[DFT-HSE06] monoclinic HfO2, Hf-site Lu paired with Hf-site Ta, charge -1, spin 1/2, about C1 symmetry, nucleus: Hf with 7 O at 2.06 to 2.25 Å, 3.43 Å from the atom with the most spin (remark: hardly checked against measurements for such a metal; the isotropic part lacks core polarization): Hf-177 isotropic HFCC = 11.0 MHz, dipolar ¹⁷⁷Hf hyperfine coupling constant T (A∥ = a_iso + 2T) = 0.29 MHz
[RPBE-D3//r²SCAN+rVV10] SiHCl3 adsorbed on α-cristobalite SiO2(101) with 4.9 F per nm², coverage 0.61 per nm², intact (remark: not checked against measurements): E_ad (negative values indicate attraction to the surface) = -0.32 eV